Computed values

DFT (r2SCAN) run on RhPt5Zn6 in P2/m, no. 10 finished: calculated electronic band gap E_g with SOC included = 0.00 eV
DFT (r2SCAN) run on LaPd3Sb2 in C2/m, no. 12 finished: calculated electronic band gap E_g with SOC included = 0.00 eV
DFT (r2SCAN) run on Hf4SiAs in P4/mcc, no. 124 finished: calculated electronic band gap E_g with SOC included = 0.00 eV
DFT (r2SCAN) run on PtGe13Si17P in Pm finished: calculated electronic band gap E_g with SOC included = 0.00 eV
hybrid DFT (HSE06) run on Ba3Y3ScTe8 in R-3m, no. 166 finished: calculated electronic band gap E_g with SOC included = 0.00 eV
DFT (r2SCAN) run on Fr2Pt3O8 in C2/m, no. 12 finished: calculated electronic band gap E_g with SOC included = 0.05 eV
r2SCAN+rVV10 run on BaSnSb in P-6m2 finished: calculated electronic band gap E_g with SOC included = 0.00 eV
DFT (r2SCAN) run on La2Ir3Si5 in Ibam finished: calculated electronic band gap E_g with SOC included = 0.00 eV
hybrid DFT (HSE06) run on HfGeSe in P4/nmm, no. 129 finished: calculated electronic band gap E_g with SOC included = 0.00 eV
DFT (r2SCAN) run on Mg2Ir5BeB2 in P4/mbm, no. 127 finished: calculated electronic band gap E_g with SOC included = 0.00 eV
DFT (r2SCAN) run on Sr3Pt4In2 in C2/m, no. 12 finished: calculated electronic band gap E_g with SOC included = 0.00 eV
DFT (r2SCAN) run on La3AuZn in Cmcm, no. 63 finished: calculated electronic band gap E_g with SOC included = 0.00 eV